First-principles data

crystal; symmetry; functional; remark; difference between the lowest direct and fundamental band gaps (E_dir − Eg) in DD-r2SCANH [eV]
cubic Na₆OTe₂; #225; DD-r2SCANH with spin-orbit coupling; -; 0.05
tetragonal GaKTe₂; #122; DD-r2SCANH with spin-orbit coupling; -; 0.00
Li2Sr2Ge5O13; P-1; DD-r2SCANH with spin-orbit coupling; -; 0.00
orthorhombic Cu₂S₄TaTl; #40; DD-r2SCANH with spin-orbit coupling; -; 0.02
monoclinic Bi₂MgO₆Ti; #14; DD-r2SCANH with spin-orbit coupling; -; 0.23
Cd2Ge2As3P; C2; DD-r2SCANH with spin-orbit coupling; -; 0.00
orthorhombic InO₄V; -; DD-r2SCANH with spin-orbit coupling; -; 0.00
rhombohedral HgMg₄Se₅; #160; DD-r2SCANH with spin-orbit coupling; -; 0.00
monoclinic As₄Cl₂O₅; #14; DD-r2SCANH with spin-orbit coupling; -; 0.00
Y2O2Se; P-3m1; DD-r2SCANH with spin-orbit coupling; -; 0.24
tetragonal CdMgS₄Zn₂; #121; DD-r2SCANH with spin-orbit coupling; -; 0.00
scheelite-type MoO₄Sr; -; DD-r2SCANH with spin-orbit coupling; -; 0.00
orthorhombic Ga₂GeO₅; #58; DD-r2SCANH with spin-orbit coupling; -; 0.00
MgSnAsP; I212121; DD-r2SCANH with spin-orbit coupling; -; 0.00
cubic Au₃Bi₄Nd₃; #220; DD-r2SCANH; 4f levels left out; 0.04
monoclinic In₂O₇Si₂; #14; DD-r2SCANH with spin-orbit coupling; -; 0.13